Task: estimate the HSE06 result for a Ca-for-Ba substitution (next to 3 Ba, 12 Mg and 1 Sr) in ordered Ba0.75Sr0.25Mg2 (space group P3m1) (substitution level 1/9).
Answer: energy of substitution 0.0 eV

Task: estimate the r2SCAN+rVV10 result for a (010) slab of TiSi (titanium monosilicide) (~8 Å thick, outermost Ti replaced by Ta).
Answer: work function 3.9 eV